Calculated properties

sinoite (disilicon dinitride oxide), Vac(N)-H(i) complex, charge +1, spin 1/2, about C1 symmetry, nucleus: Si with 1 H at 1.55 Å, 1 O at 1.59 Å and 2 N at 1.69 to 1.71 Å, 3.52 Å from the atom with the most spin, mean of 2 alike; HSE06 hybrid DFT (remark: this charge is never the stable one); spin density integrated over the atom's Voronoi cell: 0.114 electrons; s-projected spin magnetization within the atom's PAW sphere: 0.021 electrons; PAW-sphere p spin population of the atom: 0.050 electrons; integrated d spin density inside the atomic PAW sphere: 0.014 electrons
neutral He atom interacting with a neutral I atom in vacuum, lowest electronic state found, relative to the separate atoms; scalar-relativistic ωB97M-V (remark: not checked against measurements); V(r = 2.4 Å): 0.217 eV; V(r = 2.6 Å): 0.097 eV; V(r = 2.8 Å): 0.039 eV; V(r = 3 Å): 0.013 eV
bond scission of adsorbed CH2CHCHCH2O that gives CH2CHCHCHO* and H* on rhodium (111); rev-vdW-DF2 (remark: not checked against measurements); reaction energy with each species adsorbed separately: -0.56 eV
gas-phase reaction [BHCl2]2 → 2 BHCl2; ωB97M-V//PBE0-D3(BJ) (remark: not checked against measurements); heat of dissociation at 298 K: 6.5 kJ/mol; reaction Gibbs energy, ΔrG, at T = 298 K and p = 1 bar: -48 kJ/mol; reaction Gibbs energy, ΔrG, at T = 500 K and p = 1 bar: -86 kJ/mol; reaction Gibbs energy, ΔrG, at T = 700 K and p = 1 bar: -123 kJ/mol
SiHI(ads) → SiH(ads) + I(ads) on hexagonal MoSi2(10-11) (Si termination); rev-vdW-DF2 (remark: this method missed its lab check; the surface itself rearranges); forward barrier Ea,fwd, referenced to the adsorbed reactant: 0.34 eV
melt-quenched amorphous InGaZnO4 (quench rate 270 K/ps), O atom (of a hydroxyl; neighbours In at 2.10 Å (which has 6 O), In at 2.13 Å (5 O); H at 0.977 Å; 0.98 Å from the defect) at an O vacancy holding two H (charge +2; as one H on metal and a hydroxyl; the missing O was bonded to 3 Zn; nearest metals Zn at 1.8 Å, Zn at 2.2 Å, Zn at 2.5 Å, Zn at 3.2 Å and In at 3.7 Å); LAK on r2SCAN geometries (remark: such values missed their lab check; a learned potential made the glass; the sign means little, as η is near 1); oxygen-17 quadrupolar coupling C_Q: -5.99 MHz; asymmetry parameter η of the electric field gradient tensor: 0.99
gaseous TiCp(NH2)3⁻, doublet, anion of: triamido(cyclopentadienyl)titanium; ωB97X-D3(BJ); stockholder (Hirshfeld) charge on Ti: 0.31 e; net Hirshfeld charge on the C₅H₅ ligand: -0.36 e; lowest Hirshfeld charge on a single amido ligand: -0.33 e; most positive Hirshfeld partial charge on a single amido (NH₂) ligand: -0.30 e; spin population (Hirshfeld) of the titanium atom: 0.87; Hirshfeld spin on Cp: 0.05
hexagonal La2O3 [P-3m1], N on O's site next to a vacancy of O, in its lowest form at each charge; HSE06 hybrid DFT (remark: its two charges lie on unlike sites or axes; not checked against measurements); donor level (0/+) above Ev: 3.85 eV; rate of change with pressure of ET − EV for the (+1/0) level: 16 meV/GPa; pressure dependence of the (+1/0) level depth below EC, d(EC − ET)/dP: -11 meV/GPa
outward migration of atomic hydrogen at the aluminum-terminated (110) surface of Al3Ta, 1.4 H atoms/nm², from its most stable site up to 2.15 Å deep to that on the surface; rev-vdW-DF2 (remark: not checked against measurements); ZPE-uncorrected overall barrier: 0.25 eV; change in the energy barrier on including zero-point energy: 0 eV; frequency factor at 300 °C: 8.6e+12 s⁻¹
polar orthorhombic HfO2 (space group 29) with cation-site Ca at 3.12% and compensating O vacancies on 1.56% of the O sublattice, (001) film at -2% biaxial strain, one quasi-random Hf31CaO63 cell, uniform polarization reversal with the polar and spacer layers swapping roles; r2SCAN+rVV10; average anion displacement relative to the cations: 0.568 angstrom; effective charge of an anion over its travel: -2.02 e
the aqueous reaction H2O + Nb(O)(OH)2(ONb(O)(OH)2) → Nb(O)(OH)3 + Nb(O)(OH)3, undissociated molecules at 1 mol/L in pure water, no explicit solvent; r2SCAN-D4/SMD//B3LYP-D4 (remark: checked against only a few measurements); Gibbs free energy of reaction at 25 °C: 5.4 kJ/mol
bare GaN(10-10) slab, etch step CH3Cl(g) → CH3 (on 1 N) + Cl (on 1 Ga) (CH3Cl breaking its C-Cl bond), 0.99 nm² cell; r2SCAN+rVV10; ΔZPE‡ (relative to the adsorbed state): -0.05 eV; ZPE correction to ETS (referenced to the separated reactants): -0.02 eV; ΔZPE_ads (before reaction): 0.03 eV; ΔZPE of reaction, from isolated reactants to product: 0.06 eV
substrate-free ZrO2 film 3 cation layers thick, cut parallel to the (112) plane of the tetragonal P42/nmc crystal, indexed on a 3.6 × 3.6 × 5.2 Å cell, bare, held to its symmetry; HSE06 on r2SCAN+rVV10 geometries (remark: not checked against measurements; keeps its phase only while its symmetry is held); E_surf (mean of both faces): 1.69 J/m2; ΔE vs. bulk monoclinic (P21/c): 1398.5 meV per cation; absolute difference in E_vac between the top and bottom surfaces: 0.00 eV
4H-silicon carbide, W(Si), 4H polytype, charge +1, spin 1/2, on the quasi-cubic site of Si, about Cs symmetry, nucleus: W with 4 C at 1.98 to 2.01 Å, part of the defect and with the most spin; HSE06 hybrid DFT (remark: transition-metal guests' couplings missed their lab check; the orbital term is left out, and may be large; the isotropic part lacks core polarization; in a test radical the isotropic part was over 25% off the all-electron value); anisotropic ¹⁸³W hyperfine coupling constant b (A∥ = a + 2b): 25.0 MHz
clean (110) surface of RuAl, Cl atom (bonded to Ta, and to Ru of the surface; one of 4 alike) of intact adsorbed TaCl5, coverage 1.00 per nm²; r2SCAN+rVV10 (remark: at best metastable, as a reacted form is lower); bonded Cl–Ta distance: 2.42 angstrom; adsorbate–substrate bond distance d(Cl–Ru): 2.40 angstrom; vertical distance above the highest heavy atom of the adsorbate-free surface: 2.5 angstrom
gaseous GaCpMe, name: (cyclopentadienyl)(methyl)gallium; ωB97M-V//ωB97X-D3(BJ) (remark: not checked against measurements); vertical ionization energy: 6.87 eV; adiabatic ionization energy: 5.33 eV; EA (vertical): 0.80 eV; AEA with rearrangement upon electron attachment: 1.67 eV; vertical detachment energy of the rearranged anion: 2.40 eV